## densified vitreous SiO2, one H2O molecule, at one supercell's bottleneck, ringed by 10 Si and 10 O atoms and centred 1.53 Å from the nearest atom of the empty host, with a closest H–O contact of 1.48 Å
transition-state theory on r²SCAN+rVV10 results
remark: not checked against measurements; the glass is a bond-switching model; a lower path may be missing; uncertain by an order of magnitude or more; a real film may be far more permeable
log10 of the permeability in mol/(m s Pa) (that cell's, dilute gas, 200 °C): -25.6
log10 of the permeability in mol/(m s Pa) (that cell's, dilute gas, 400 °C): -22.9
log10 of the permeability in mol/(m s Pa) (that cell's, dilute gas, 900 °C): -20.0